Computed values

Q: What does ωB97M-V//ωB97X-D3(BJ) give for the gas-phase ion-pair formation e⁻ + Ni(OH)(acac) → Ni(acac)⁺ + OH⁻ + e⁻ (acac: acetylacetonato) (remark: not checked against measurements)?
A: The thermochemical threshold at 0 K is 9.07 eV.

Q: What does DFT-r2SCAN give for interstitial H at the coincidence interface of tetragonal MoSi2(110) with Si-terminated 3C-SiC(111) (most stable interstitial site, one solute atom per 0.71 nm², matched at 4:9 surface cells, rotated by 0.1°, SiC strained by -2% and -2.3%) (remark: not checked against measurements; an idealized interface, with no sites tried inside the SiC)?
A: The segregation energy referenced to an interstitial site in bulk MoSi2 (negative values favor segregation) is -1.29 eV.

Task: estimate the optB88-vdW//rev-vdW-DF2 result for Ir(111) with adsorbed cyclo-C(CHCH3)CHCHCHCH (remark: the same calculation in rev-vdW-DF2 missed its lab check on binding energies).
Answer: Gibbs adsorption energy within the harmonic approximation at 200 °C and 10 Pa -1.95 eV, Gibbs adsorption energy within the harmonic approximation at 300 °C and 10 Pa -1.63 eV and Gibbs adsorption energy within the harmonic approximation at 400 °C and 10 Pa -1.32 eV

Task: estimate the optB88-vdW//rev-vdW-DF2 result for CHNH(a) → CNH(a) + H(a) on the Ru(10-15) facet (remark: not checked against measurements).
Answer: ΔE_rxn (species adsorbed separately) -0.62 eV

Q: What does HSE06 ΔSCF on r²SCAN+rVV10 geometries give for an O atom (in C5H13O2Si; bonded to C and Si; one of 2 alike) of the adsorbed product of the step Si-H* + Si(nPr)(OMe)3 → Si-Si(nPr)(OMe)2* + MeOH on H–Si(100)(2×1) with one Si–H bond per dimer atom (surface coverage 0.85 nm⁻²) (remark: not checked against measurements; the product may have lower forms)?
A: The core-level O 1s binding-energy shift (relative to O bonded to C and Si in gaseous Si(nPr)(OMe)3) is -1.15 eV.

Q: What does a collision-limit estimate on r²SCAN-D4//PBE0-D3(BJ) give for the gas-phase reaction TeH(CF3) → TeH + CF3 (remark: not checked against measurements; spin-orbit coupling is treated only roughly)?
A: The log10 of the upper-bound first-order rate constant (s⁻¹) in the high-pressure limit at 200 °C is -4.5, the log10 of the upper-bound first-order rate constant (s⁻¹) in the high-pressure limit at 300 °C is -0.7 and the log10 of the upper-bound first-order rate constant (s⁻¹) in the high-pressure limit at 400 °C is 1.9.

Q: What does PW6B95-D3(BJ)//ωB97X-D3(BJ) give for the reactant complex of the gas-phase ligand exchange InCl3 + Zn(C2H5)2 → In(C2H5)Cl2 + Zn(C2H5)Cl (singlet) (remark: not checked against measurements)?
A: The ΔH_298 with respect to the isolated reactants is -37.2 kJ/mol.

Task: estimate the PBEsol on r²SCAN+rVV10 geometries result for Mg in place of Al at the 180° domain wall on (10-10) in wurtzite AlN (the zigzag inversion boundary IDB*, at +4% biaxial strain across the polar axis, charge -1, one defect per 94 Å² of wall, wall moving held flat) (remark: not checked against measurements).
Answer: Eb of the pristine domain wall (same wall area) 1.765 eV